- Pt₃Pd₂Ge₂Si₃ in Cmmm: AM05 calculated band gap 0.00 eV